First-principles data

Task: estimate the DFT-r2SCAN result for the (21-30) surface of NiAs-type IrSn (space group P63/mmc).
Answer: work function φ 4.63 eV

Q: What does DFT-r2SCAN give for NaFe4N4(100) surface (space group I4/m, No. 87)?
A: The work function φ is 4.73 eV.

Q: What does DFT-r2SCAN give for YZn2(121) surface (space group Imma, No. 74)?
A: The work function φ is 3.64 eV.

Q: What does DFT-r2SCAN give for Ta6BiSb(110) surface (space group Pm-3, No. 200)?
A: The work function φ is 4.21 eV.

Task: estimate the DFT-r2SCAN result for YMn2B2(001) surface (space group I4/mmm, No. 139).
Answer: work function φ 2.90 eV

Q: What does DFT-r2SCAN give for the (101) surface of BaNi2N2 (space group I4/mcm)?
A: The work function φ is 3.17 eV.

Q: What does DFT-r2SCAN give for Fe5Ir7(201) surface (space group Cmmm, No. 65)?
A: The work function φ is 5.22 eV.

Q: What does DFT-r2SCAN give for SmGdCrNiSi4(100) surface (space group Pmmn, No. 59)?
A: The work function φ is 4.13 eV.

Task: estimate the DFT-r2SCAN result for the (100) surface of Y12Fe2Ru3Pb (space group Immm).
Answer: work function φ 2.90 eV

Q: What does DFT-r2SCAN give for Fe2RuGe7(101) surface (space group I4/mmm, No. 139)?
A: The work function φ is 4.38 eV.

Q: What does DFT-r2SCAN give for IrGe(010) surface (space group Pnma, No. 62)?
A: The work function φ is 4.82 eV.

Task: estimate the DFT-r2SCAN result for the (10-14) surface of Mn5Rh4Pt (space group R-3m).
Answer: work function φ 4.11 eV

Task: estimate the DFT-r2SCAN result for FeAl2Ge(111) surface (space group P42/mnm, No. 136).
Answer: work function φ 4.34 eV

Task: estimate the r2SCAN+rVV10 result for MgZnBi(10-13) surface (space group P-3m1, No. 164).
Answer: work function φ 4.20 eV

Q: What does DFT-r2SCAN give for the (114) surface of Co5AlSi2 (space group Immm)?
A: The work function φ is 4.78 eV.

Q: What does DFT-PBEsol give for the (10-14) surface of Hf4VC3S2 (space group P-3m1)?
A: The work function φ is 3.79 eV.

Task: estimate the DFT-r2SCAN result for B20 NiSi(201) surface (no spin).
Answer: work function φ 4.75 eV
Experiment gives NiSi (Pnma) a work function of 4.7 eV.

Q: What does DFT-r2SCAN give for Mn2PdGa8(110) surface (space group P4/mmm, No. 123)?
A: The work function φ is 4.05 eV.

Task: estimate the DFT-r2SCAN result for Mg2Pd6Pt(301) surface (space group P42/mnm, No. 136).
Answer: work function φ 4.78 eV

Q: What does DFT-PBEsol give for the (105) surface of Y7Zn2H10 (space group I4/mmm)?
A: The work function φ is 3.29 eV.

Task: estimate the DFT-r2SCAN result for MnCo(015) surface (space group Imma, No. 74).
Answer: work function φ 4.01 eV

Q: What does DFT-r2SCAN give for Hf4FeC3P2(10-2) surface (space group P21/m, No. 11)?
A: The work function φ is 4.24 eV.

Q: What does DFT-r2SCAN give for HfNbMn3Ga(21-30) surface (space group P63mc, No. 186)?
A: The work function φ is 3.86 eV.

Task: estimate the DFT-r2SCAN result for the (012) surface of MnPdPt (space group Pnma).
Answer: work function φ 4.67 eV

Task: estimate the DFT-r2SCAN result for Fe5B2S(001) surface (space group I4/mcm, No. 140).
Answer: work function φ 4.56 eV

Task: estimate the DFT-r2SCAN result for the (110) surface of La6CoIn2 (space group I4/mmm) (no spin).
Answer: work function φ 2.81 eV

Q: What does DFT-PBEsol give for the (210) surface of V6InSn (space group Pm-3)?
A: The work function φ is 4.32 eV.

Q: What does DFT-r2SCAN give for Ti2V3N5(201) surface (space group C2/m, No. 12)?
A: The work function φ is 3.04 eV.

Q: What does DFT-r2SCAN give for Zr2Nb4Fe7(10-17) surface (space group R-3m, No. 166)?
A: The work function φ is 3.71 eV.

Task: estimate the DFT-r2SCAN result for AuCd(100) surface (space group P213, No. 198).
Answer: work function φ 4.28 eV

Task: estimate the DFT-r2SCAN result for Co2Be(012) surface (space group Pnma, No. 62).
Answer: work function φ 4.90 eV

Q: What does DFT-PBEsol give for the (10-12) surface of Mn2AlC (space group P63/mmc)?
A: The work function φ is 4.33 eV.